Simulation summary

r²SCAN-D4/SMD//B3LYP-D4 predicts that the HCl-induced splitting of the Si–N bond in a water-solvated silicon nitride cluster (Si(OH)3-NH2) (1 M pre-complexed etchant, +3 explicit H2O, associative route) (remark: this method missed its lab check; ωB97M-V's Si-N barriers are far below those from measured etch rates) has a Gibbs energy of activation at 25 °C taken as the largest increase from the reactants or any preceding minimum of 53.1 kJ mol⁻¹ and a log10(k_Eyring/s⁻¹) per bond at 25 °C with 1 mol/L pre-associated etchant of 3.5.